Simulation summary

- hexagonal BN, N vacancy defect neighboring C incorporated on the B sublattice, at the measured lattice, charge +1, spin 1/2, about C2v symmetry, nucleus: B with 3 N at 1.44 to 1.50 Å, 2.45 Å from the atom with the most spin, mean of 2 alike: r2SCAN on HSE06 geometries (remark: in a test radical the isotropic part was over 25% off the all-electron value) isotropic ¹¹B hyperfine coupling constant 7.38 MHz, ¹¹B anisotropic hyperfine constant b (A∥ = a + 2b) 1.75 MHz